Computed values

formula  symmetry  system  theory  highest single-atom vibrational wavenumber with all other atoms frozen [cm-1]  Einstein-oscillator wavenumber ν̃_E for one atom vibrating along its second-stiffest axis in an otherwise rigid lattice [cm-1]  Einstein wavenumber along the softest principal axis (all other atoms fixed) [cm-1]
4H-SiC  P63mc  S on C's site next to interstitial C, 4H polytype, charge +1, C1 symmetry, atom: the defect's C, with 1 C and 3 Si as neighbours  r2SCAN  1170  746  354